First-principles data

CdMnSb2 [P4/nmm] / PBEsol (remark: doubtful) / cell length c: 10.08 angstrom
AlN, ε_biax = -0.8% in the (0001) plane / AM05 / computed direct gap Eg,dir: 4.405 eV; vs observed: unstrained AlN (2H, P63mc): band gap 6.2 eV (direct)
SnSi₃ [R3m, #160], under uniaxial strain of -1.5% in the [0001] direction / PBEsol0 / computed energy gap: 1.25 eV
YGaAl2N4 [Pmm2] / r2SCAN (remark: doubtful) / direction-averaged hole mass mh (harmonic mean): 0.490 m₀
TiWAl₆ [P4/mmm, #123] / PBE / ΔHf: -0.28 eV atom⁻¹
WMoSi₄ [P2, #3] / PET-OMat-S (machine-learned potential) / lowest optical phonon frequency at Γ (imaginary shown as negative): 112.1 cm-1
Fe₃Pt₂Ni₅ [C2/m, #12], ε_biax = +1.5% in the (001) plane / PBE / total magnetic moment per atom: 1.22 μB per atom
In₅GaN₆ [Pmm2, #25], ε_biax = +1.5% in the (001) plane / PBE / total energy per atom referenced to zero strain: 2.943 meV atom⁻¹ / average in-plane normal stress (+ tensile, − compressive): 2.000 GPa
Sc₂GaN₃ [C2/m, #12] / PBE / ΔHf: -1.23 eV atom⁻¹
CoPd [P-6m2], +1.5% uniaxial strain along [0001] / PBEsol (remark: without LO-TO splitting) / highest optical phonon frequency at Γ: 250 cm-1
InGaAlSb₃ [P3m1, #156] / PET-MAD-S 1.6+D3(BJ) (machine-learned potential) / ΔHf: -0.20 eV atom⁻¹
wurtzite CuH / GW (G₀W₀@PBEsol) / computed energy gap: 1.00 eV
In₃GaSe₄ [P3m1, #156], ε_biax = +0.5% in the (0001) plane / PET-MAD-S 1.6+D3(BJ) (machine-learned potential) / mean atomic volume: 28.3 Å3/atom
Co5Ag2Cu [P3m1] / PBEsol / total magnetic moment per atom: 1.00 μB per atom
CoNiCu [P3m1] / PBE / mean density of states in a window of roughly ±0.2 eV centred on EF: 1.037 states/eV per atom / mean magnitude of the group velocity on the Fermi surface: 3.126 10⁵ m/s / spin polarization P close to the Fermi level: -67.66 % / max. atomic spin moment ms: 1.692 μ_B
Mo / RPBE / mean density of states in a window of roughly ±0.2 eV centred on EF: 0.625 states/eV per atom / mean magnitude of the group velocity on the Fermi surface: 7.864 10⁵ m/s
PtTe2 [P-3m1] / PBE+D3(BJ) (remark: without LO-TO splitting) / highest optical phonon frequency at Γ: 170 cm-1
TaCo₂Ag [Fm3̄m, #225] / PET-OMat-S (machine-learned potential) / B0: 194 GPa
GeSc₂Se₂Te₂, atomically thin sheet, in-plane strain: +1%, biaxial / PBEsol / computed energy gap: 0.00 eV
MgNi4S6 [R-3], -1.5% uniaxial strain along [0001] / r2SCAN / average Poisson strain: 0.493 %
BaSrTi₂O₆ [Pm, #6], under 6 GPa / PBEsol / mass density: 5.848 g/cc / volumetric strain: -3.655 %
MoW [P4/mmm] / PBE / mass density: 14.25 g/cc / ⟨dNN⟩: 2.670 angstrom / cell parameter a: 2.670 angstrom / cell length c: 4.573 angstrom / mean distance d_avg of the 12 nearest atoms from the W site: 2.867 angstrom
CuBiSe2 [R3m] / PET-OMat-S (machine-learned potential) / lowest optical phonon frequency at Γ (imaginary shown as negative): 20.02 cm-1
NbFeB [P6̄2m, #189] / MS2 (remark: doubtful) / total magnetic moment per atom: 0.21 μB per atom